Task: estimate the HSE06+SOC result for S₃SnZr (Pnma).
Answer: undoped conductivity over relaxation time (900 K) 0.00084 ×10¹⁸ per Ω m s

Q: What does r2SCAN+SOC give for holes in Ru4Al3B2 (P4/mmm) (remark: The undoped crystal's own electrons and holes change the coefficient by 10 μV/K or more up to 10²¹ per cm³ at 300 K, up to 10²¹ at 600 K and up to 10²¹ at 900 K, and the second set's often at heavier doping and lower temperature too. Those values hang on the overlap, and on giving electrons and holes the same relaxation time. r2SCAN can close a real gap. HSE06 gives these bands no gap)?
A: The Seebeck coefficient at 300 K (doping 1e+18 per cm³) is 0 μV/K, the Seebeck coefficient at 300 K (doping 1e+19 per cm³) is 0 μV/K, the Seebeck coefficient at 300 K (doping 1e+20 per cm³) is 0 μV/K and the Seebeck coefficient at 300 K (doping 1e+21 per cm³) is 0 μV/K.

Task: estimate the HSE result for La₂O₇Ti₂ (Cmc2₁).
Answer: electronic permittivity 4.71, refractive index 2.17, birefringence 0.076, reflectance below the gap 0.136 and electronic polarisability 18.4 Å³ per formula unit

Task: estimate the r²SCAN result for Ga₂O₆SnSr (R-3).
Answer: rms displacement along one axis at 0 K (Sr) 0.042 Å, rms displacement along one axis at 0 K (Ga) 0.037 Å, rms displacement along one axis at 0 K (Sn) 0.031 Å and rms displacement along one axis at 0 K (O) 0.053 Å

Q: What does r²SCAN give for CuLaO₃ (Ama2)?
A: The largest Pockels coefficient is 9.13 pm/V, the largest n3r is 141 pm/V and the largest n3r over the permittivity along the field is 9.77 pm/V.

Q: What does r2SCAN+U give for MnO₆PtTe (P-31c)?
A: The energy above hull is 0.0 meV/atom, the density is 7.38 g/cm³ and the formation energy with spin-orbit coupling is -1.283 eV/atom.

Task: estimate the r2SCAN+U result for Ca₅FeO₆ (C2/m) (calculated at 600 K).
Answer: lattice thermal conductivity 3.2 W/(m K), isotopically pure lattice thermal conductivity 3.2 W/(m K), lattice thermal conductivity in 100 nm grains 2.5 W/(m K), lattice thermal diffusivity 1.1 mm²/s, isochoric heat capacity 3.01 MJ/(m³ K) and heat capacity weighted anharmonic linewidth percent of frequency 7.3

Task: estimate the r²SCAN result for AlAsSeZn (R3m).
Answer: strongest infrared line 366 cm-1, strongest infrared line's intensity 505 km/mol, total infrared intensity 1088 km/mol and highest polar longitudinal frequency 393 cm-1